| formula | space group | case | functional | remark | S (900 K, doping 1e+18 cm⁻³) [μV/K] | S (900 K, doping 1e+19 cm⁻³) [μV/K] | S (900 K, doping 1e+20 cm⁻³) [μV/K] | S (900 K, doping 1e+21 cm⁻³) [μV/K] |
|---|---|---|---|---|---|---|---|---|
| orthorhombic BaAgAuSe$_{2}$ | No. 67 | p-type transport | r2SCAN with spin–orbit coupling | The undoped crystal's own electrons and holes change the coefficient by 10 μV/K or more up to 10¹⁸ per cm³ at 900 K, and the second set's often at heavier doping and lower temperature too. Those values hang on the gap, and on giving electrons and holes the same relaxation time. r2SCAN usually makes a gap too narrow. HSE06 gives these bands a gap of 1.26 eV | 422 | 351 | 172 | 67 |